First-principles data

* KSi2N3 (C2/c): r2SCAN electron effective mass 0.86 mₑ
* Ni3In2Se2 (R-3m): PBEsol smallest principal value of the phonon-limited resistivity tensor at room temperature 33.91 μΩ·cm, ratio of the resistivity along the least conductive direction to that along the most conductive 1.44, phonon contribution to the electrical resistivity at 77 K (Ziman formula) 6.72 μΩ·cm, temperature coefficient of the phonon-limited resistivity at room temperature 0.36 % per K, Drude relaxation time at room temperature 12.7 fs, DFT-PBEsol intraband plasma frequency 3.19 eV
* La2MgCu2 (Cmmm), wavelength: 633, thickness: 10: r²SCAN, from the optical spectrum Drude plasma frequency 3.45 eV
* Ca₂ReH₇ (Imm2): r2SCAN cell volume per atom 10.5 Å³/atom
* SrZn4O5 (Amm2), temperature: 300, carriers: electrons, doping: 19: AMSET in r²SCAN electron mobility at room temperature (AMSET) 139 cm²/(V s), thermoelectric power from AMSET for 10¹⁹ electrons/cm³ at room temperature -127 μV/K, AMSET-calculated power factor (PF) at room temperature, maximised over electron concentration 3.4 μW/(cm K²)
* Na₄WMo₃O₁₄ (Cmc2₁): r²SCAN+rVV10 crystallographic density Dx 4.25 g cm⁻³, signed distance to the hull of all other phases (positive above) 9 meV/atom, cohesive energy 5.47 eV/atom
* CsLaS2 (R-3m): r2SCAN formation enthalpy -2.18 eV/atom
* Na₂CrAs (Cmcm): r²SCAN+rVV10 magnetic moment per atom 0.00 μB per atom
* MoRe (Pm-3m): a learned potential, which relaxed it where DFT didn't relaxed volume (MLIP only) 15.11 Å³/atom, MLIP formation energy of the MLIP-relaxed structure 0.091 eV/atom, energy above hull (E_hull) from relaxation with only a machine learning interatomic potential 91 meV/atom
* CuCrSe₂ (R3m): r2SCAN splitting between the top two valence bands at the VBM 0.00 eV, smallest vertical gap to the next band up among states near the conduction band edge 0.55 eV, smallest separation ΔE_min to the next band for near-edge hole states 0.00 eV
* InTaS2 (R3m): r2SCAN crystallographic density Dx 7.07 g cm⁻³, signed distance to the hull of all other phases (positive above) 25 meV/atom, cohesive energy 5.05 eV/atom, density of states at the Fermi energy 0.40 per eV per atom
* CuPSe (C222₁): r2SCAN magnetic moment per atom 0.00 μB per atom